Calculations on substitutional P (Si site) at the (101) twin boundary of NiSi in the MnP structure (with 0.99 solute atoms per square nanometre) with DFT (PBEsol) (remark: not checked against measurements; a lower structure may exist) yield a ΔE_seg, most stable site, referenced to the like site in bulk NiSi (negative for binding) of -0.21 eV.